- Mg₃ZnO₄ (P3m1): revPBE (remark: doubtful: it includes the strain energy of another functional's geometry) formation energy -2.2 eV/atom
- PtSeTe (P-3m1), Fe substituting for Pt (next to 6 Te), 1 in 8: DFT (PBE) lattice constant a 3.911 Å, lattice constant c 10.57 Å, mean distance from the doped site to its 6 nearest neighbours 2.564 Å, change in volume per atom -0.995 %
- ZrTiSi4 (F222): r2SCAN meta-GGA density of states within about 0.4 eV of the Fermi level 0.315 states/eV per atom
- InAs (Pa-3), (001) face, 3.8 Å thin film: r2SCAN meta-GGA electron affinity 3.6 eV [lab value: InAs (cubic, F-43m): electron affinity 4.9 eV]
- Al₂CTe (R3m), (11-20) face, 7.2 Å thin film: DFT (PBEsol) mean distance to the nearest neighbour 2.092 Å, distance between the film's outermost nuclei 6.570 Å, shortest distance between two atoms 1.860 Å
- HfSiC2 (P63mc), neutral Si-on-C antisite (next to 1 Hf and 3 Si), under +0.8% of biaxial strain in the (0001) plane (on the ordered crystal's own axes), 32-atom cell, from the pure elements: SevenNet-l3i5 (machine-learned potential) formation energy -1.0 eV
- galena (PbS) (Fm-3m), (001) surface, 18.0 Å film: HSE06 hybrid DFT theoretical band gap 1.7 eV [lab value: bulk PbS (Fm-3m): band gap 0.41 eV (bulk)]
- CsGaRe2O6 (P4/mmm), Nb substituting for Re, 1 in 6: DFT (PBEsol) (remark: doubtful) density of states within about 0.4 eV of the Fermi level 0.501 states/eV per atom